Simulation summary

Task: estimate the v2-sregTM result for SSe3TaW in P3m1.
Answer: electronic density of states near the Fermi level (within about 0.4 eV) 0.350 states/eV per atom

Q: What does N12 give for Co on the Fe site (Co_Fe) in FeMn3Si4Y2 in P-4m2 (1 in 4)?
A: The electronic density of states near the Fermi level (within about 0.4 eV) is 0.668 states/eV per atom, the degree of spin polarisation around EF is -13.46 % and the largest local spin magnetic moment μ_spin is 2.062 Bohr magnetons.

Q: What does DFT (r2SCAN) give for Ir on the Rh site (Ir_Rh) (5-fold site) in HfRh6Si4 in P-6m2 (1 in 18)?
A: The substitution energy E_sub is 0.24 eV.

Task: estimate the DFT (PBEsol) result for an Al2RhTa(110) slab in P4/mmm (8.3 Å film).
Answer: electronic density of states near the Fermi level (within about 0.2 eV) 0.545 states/eV per atom